Calculated properties

compound  system  theory  remark  result
amorphous phase of Al₃O₃N  reaction Al-N + H2 → Al-H + H-N of one molecule with one Al-N bond, at one 1.93 Å bond picked for a low product, with the attacked Al bonded to 2 O and 2 N, and the leaving N to 4 Al at angles of 100°, 107° and 107° to the bond, at the transition state  r²SCAN+rVV10  a learned potential made the glass; other bonds change too  attacked-Al Bader charge 2.45 e; Bader charge of the leaving nitrogen -2.15 e; Bader effective charge of the attacking H atom from the molecule -0.34 e; net Bader charge on the transferring H 0.08 e
amorphous phase of Al₂SiO₅  reaction Al-O + HCl → Al-Cl + H-O of one molecule with one Al-O bond, one representative 1.81 Å bond, the attacked aluminum having 4 O neighbours and the leaving O having 1 Si and 2 Al neighbours at 112° and 122° from the bond, pre-reaction complex  r²SCAN+rVV10  a learned potential made the glass; other bonds change too  attacked-Al Bader charge 2.50 e; Bader charge of the leaving oxygen -1.68 e; AIM charge on the chlorine atom from the reactant molecule -0.46 e; net Bader charge on the transferring H 0.42 e
amorphous phase of LaAlO₃  reaction Al-O + HCl → Al-Cl + H-O of one molecule with one Al-O bond, at one 1.74 Å bond picked for a low transition state and for a low product, with the attacked Al bonded to 4 O, and the leaving O to 2 Al and 1 La at angles of 121° and 143° to the bond, before the molecule comes  r²SCAN+rVV10  a learned potential made the glass  attacked-Al Bader charge 2.48 e; Bader charge of the leaving oxygen -1.62 e